Within PET-OMat-S (machine-learned potential), Ca2Mg10Al3Ga (space group C2) is found to have a formation energy from the elements of -0.1 eV per atom. Within DFT (r2SCAN), Sn on the Al site (Sn_Al) (site 1 of 2) in Al4AsSb3 (space group I-42m, No. 121) (substitution level 1/16) is found to have a calculated largest Eg near the Fermi energy of 0.822 eV and a calculated energy gap between occupied and unoccupied states of 0.000 eV. Experimentally, undoped SiO2 (phase not stated) has a band gap of 8.95 eV. Within hybrid DFT (HSE06), Cr on the Si site (Cr_Si) in SiO2 (space group P6_322, No. 182) (substitution level 1/12) is found to have a calculated largest Eg near the Fermi energy of 4.254 eV, a calculated energy gap between occupied and unoccupied states of 4.254 eV, a total spin moment ms of the cell of 2 μB and a maximum spin magnetic moment on a single atom of 1.600 μB. Within DFT (r2SCAN), Ni6SiGe (space group Fm-3m, No. 225) is found to have a theoretical density of 8.766 g/cm³, a mean nearest-neighbour distance of 2.475 Å, a unit-cell parameter a of 7.001 Å, a mean Si–neighbor distance (12 nearest neighbors) of 2.475 Å and a mean Ge–neighbor distance (12 nearest neighbors) of 2.475 Å. Within hybrid DFT (HSE06), the (001) surface of GeSi3 (space group Pmmn) (5.5 Å film, hydrogen-capped) is found to have a slab thickness between the outermost non-H nuclei of 4.080 Å and a closest contact distance among atoms other than hydrogen of 2.343 Å. Within DFT-PBEsol, a (111)-oriented slab of V (t ≈ 8 Å, outermost V atoms replaced with Ti) is found to have an E_vac − EF of 3.1 eV. Within hybrid DFT (HSE06), In5SbP2S3 (space group Pmm2) is found to have a median optical excitation energy of 5.123 eV and a mixing enthalpy with respect to Pmm2 In5Sb3S3 and Pmm2 In5P3S3 of 15.76 meV atom⁻¹. BaSrMgS2I2 (space group I4mm, No. 107) was studied in PBEsol+D3, where its formation energy from the elements equals -2.2 eV per atom. Hf substituting for Zr in Zr2Ir3PtSi4 (space group C222) (1 in 6) was studied in DFT (r2SCAN), where its substitution energy E_sub equals 0.5 eV. Within vdW-DF-C09, the CaTaIr (101) surface (space group P4/nmm, No. 129) (15.0 Å thick layer) is found to have a DOS within ~0.2 eV of EF of 0.811 states/eV per atom. The (110) surface of Y2ScInN4 (space group Pmm2) (8.4 Å film) was studied in DFT (r2SCAN), where its valence band maximum below the vacuum level equals 3.4 eV. Within MACE-MPA-0 (machine-learned potential), Mg2TeO5 (space group C2/c, No. 15) is found to have a bulk modulus B of 127 GPa.